{"formula": "Ni₆PtSn", "sg": "P6̄m2, No. 187", "case": "neutral nickel vacancy (V_Ni) (site 1 of 2), 24-atom cell, chemical potentials of the pure elements", "xc": "r2SCAN+rVV10", "remark": "doubtful: it includes the strain energy of another functional's geometry", "E_f [eV]": 1.06}
{"formula": "Bi", "sg": "P6₃/mmc, No. 194", "case": "neutral single vacancy (V_Bi), 32-atom cell, chemical potentials of the pure elements", "xc": "MACE-MPA-0 (machine-learned potential)", "E_f [eV]": 0.72, "measured": "Bi (rhombohedral, R-3m): vacancy formation energy 0.35 eV"}
{"formula": "Cd₄SSeTe₂", "sg": "P4̄m2, No. 115", "case": "neutral selenium vacancy (V_Se), 32-atom cell, chemical potentials of the pure elements", "xc": "GGA-PBEsol", "E_f [eV]": 2.57}
{"formula": "NiS₄Zr₂", "sg": "Cm, No. 8", "case": "neutral zirconium vacancy (V_Zr) (7-fold site), 35-atom cell, chemical potentials of the pure elements", "xc": "WC", "remark": "doubtful: it includes the strain energy of another functional's geometry", "E_f [eV]": 5.91}
{"formula": "BBa₂Pt₆Sb", "sg": "R3̄m, No. 166", "case": "neutral barium self-interstitial (Baᵢ), 30-atom cell, chemical potentials of the pure elements", "xc": "HSE", "remark": "doubtful: it includes the strain energy of another functional's geometry", "E_f [eV]": 1.02}
{"formula": "MoSe₂Te₄W₂", "sg": "P3m1, No. 156", "case": "neutral antisite tellurium on the selenium sublattice (Te_Se) (site 1 of 2), 36-atom cell, chemical potentials of the pure elements", "xc": "rev-vdW-DF2", "E_f [eV]": 0.63}
{"formula": "Cr₉Ta₄", "sg": "R3̄m, No. 166", "case": "neutral carbon interstitial (Cᵢ), 52-atom host supercell, Cr-rich regime", "xc": "GGA-PBEsol", "E_f [eV]": 0.26}
{"formula": "CoHO₂", "sg": "R3̄m, No. 166", "case": "neutral oxygen vacancy (V_O), 64-atom cell, chemical potentials of the pure elements", "xc": "LDA", "remark": "doubtful: it includes the strain energy of another functional's geometry", "E_f [eV]": 3.97}
{"formula": "As₂CuPtSr", "sg": "P4/nmm, No. 129", "case": "neutral copper vacancy (V_Cu), 30-atom cell, chemical potentials of the pure elements", "xc": "r2SCAN+SOC", "remark": "doubtful: it includes the strain energy of another functional's geometry", "E_f [eV]": 0.30}
{"formula": "Pd₂Te₃", "sg": "R3̄m, No. 166", "case": "neutral antisite palladium on the tellurium sublattice (Pd_Te) (3-fold site), 35-atom host supercell, Pd-rich regime", "xc": "r2SCAN+D3(BJ)", "E_f [eV]": 0.17}
{"formula": "CsKSb₃", "sg": "Fmmm, No. 69", "case": "neutral antimony vacancy (V_Sb) (8-fold site), 30-atom cell, chemical potentials of the pure elements", "xc": "HSE", "remark": "doubtful: it includes the strain energy of another functional's geometry", "E_f [eV]": 1.35}
{"formula": "CoFe₃", "sg": "P4/nmm, No. 129", "case": "neutral cobalt vacancy (V_Co), 32-atom host supercell, Co-rich regime", "xc": "r2SCAN+rVV10", "remark": "doubtful: it includes the strain energy of another functional's geometry", "E_f [eV]": 2.55}
{"formula": "Si₆Ti₉V", "sg": "P312, No. 149", "case": "neutral titanium self-interstitial (Tiᵢ), 32-atom cell, chemical potentials of the pure elements", "xc": "GGA-PBEsol", "E_f [eV]": 2.30}
{"formula": "NiSn₂", "sg": "Fm3̄m, No. 225", "case": "neutral nickel vacancy (V_Ni), 24-atom host supercell, Ni-rich regime", "xc": "GGA-PBEsol", "E_f [eV]": 0.97}
{"formula": "Ge₃Sb₂SeTe₅", "sg": "Cm, No. 8", "case": "neutral copper interstitial (Cuᵢ), 33-atom cell, chemical potentials of the pure elements", "xc": "MS1", "remark": "doubtful: it includes the strain energy of another functional's geometry", "E_f [eV]": 0.99}
{"formula": "WSi5C6", "sg": "Pmm2", "case": "neutral W vacancy, 48-atom cell, from the pure elements", "xc": "PET-MAD-S 1.6 (machine-learned potential)", "E_f [eV]": 1.39}
{"formula": "PSYZn", "case": "neutral zinc vacancy (V_Zn) in a sheet, 32-atom cell, chemical potentials of the pure elements", "xc": "GGA-PBEsol", "E_f [eV]": 1.96}
{"formula": "PbSnTe₂", "sg": "R3m, No. 160", "case": "neutral antisite tellurium on the tin sublattice (Te_Sn), 28-atom cell, chemical potentials of the pure elements", "xc": "GGA-PBEsol", "E_f [eV]": 1.30}
{"formula": "MoReS₈V₂", "sg": "Pmm2, No. 25", "case": "neutral sulfur vacancy (Vac_S) (next to 2 Re and 1 V), 24-atom cell, chemical potentials of the pure elements", "xc": "rVV10", "E_f [eV]": 2.90}
{"formula": "CHf₈N₅", "sg": "Cm, No. 8", "case": "neutral hafnium vacancy (V_Hf) (site 6 of 8), 28-atom cell, chemical potentials of the pure elements", "xc": "HSE", "remark": "doubtful: it includes the strain energy of another functional's geometry", "E_f [eV]": 2.12}
{"formula": "C₂Ti₃Zr", "sg": "P3̄m1, No. 164", "case": "neutral zirconium vacancy (V_Zr), 36-atom cell, chemical potentials of the pure elements", "xc": "rev-vdW-DF2", "remark": "doubtful: it includes the strain energy of another functional's geometry", "E_f [eV]": 4.86}
{"formula": "Ag₃S₃SeV", "sg": "R3m, No. 160", "case": "neutral silver self-interstitial (Agᵢ), 32-atom cell, chemical potentials of the pure elements", "xc": "r²SCAN", "remark": "doubtful: it includes the strain energy of another functional's geometry", "E_f [eV]": 0.82}
{"formula": "Mg₂NaP₂Rb", "sg": "P4mm, No. 99", "case": "neutral sodium vacancy (V_Na), 24-atom cell, chemical potentials of the pure elements", "xc": "MACE-MPA-0 (machine-learned potential)", "E_f [eV]": 0.87}
{"formula": "Cu₅Na₈O₁₀", "sg": "Cm, No. 8", "case": "neutral copper vacancy (V_Cu) (site 2 of 3), 46-atom cell, chemical potentials of the pure elements", "xc": "LDA", "remark": "doubtful: it includes the strain energy of another functional's geometry", "E_f [eV]": 0.67}
{"formula": "La₂NiO₆Zn", "sg": "C2/m, No. 12", "case": "neutral lanthanum vacancy (V_La), 40-atom cell, chemical potentials of the pure elements", "xc": "LDA", "remark": "doubtful: it includes the strain energy of another functional's geometry", "E_f [eV]": 12.97}
{"formula": "AlCu₃Ti₂", "sg": "P6₃/mmc, No. 194", "case": "neutral titanium vacancy (V_Ti), 36-atom cell, chemical potentials of the pure elements", "xc": "r2SCAN+D3(BJ)-ATM", "E_f [eV]": 2.88}
{"formula": "HfSe₄Ta", "sg": "P3̄m1, No. 164", "case": "neutral antisite tantalum on the hafnium sublattice (Ta_Hf), 36-atom cell, chemical potentials of the pure elements", "xc": "rev-vdW-DF2", "E_f [eV]": 1.69}
{"formula": "Ti2HgBr4", "sg": "C2/m", "case": "neutral Hg-on-Ti antisite, 28-atom cell, from the pure elements", "xc": "GGA-PBEsol", "remark": "doubtful", "E_f [eV]": 3.13}
{"formula": "Co₃MoSi₄", "sg": "R3, No. 146", "case": "neutral nitrogen interstitial (Nᵢ), 32-atom cell, chemical potentials of the pure elements", "xc": "PET-OMAD-S (machine-learned potential)", "E_f [eV]": 1.06}
{"formula": "Au₂Cs₃KP₂", "sg": "Pm, No. 6", "case": "neutral phosphorus vacancy (V_P) (site 1 of 2), 32-atom cell, chemical potentials of the pure elements", "xc": "r2SCAN+D4", "E_f [eV]": 2.88}
{"formula": "MnFeSi2", "sg": "P21", "case": "neutral Mn vacancy, 32-atom cell, from the pure elements", "xc": "SevenNet-l3i5 (machine-learned potential)", "E_f [eV]": 1.11}
{"formula": "In₄SSe₃", "case": "neutral selenium vacancy (V_Se) (site 3 of 6) in a sheet, 32-atom cell, chemical potentials of the pure elements", "xc": "MACE-MPA-0 (machine-learned potential)", "E_f [eV]": 2.19}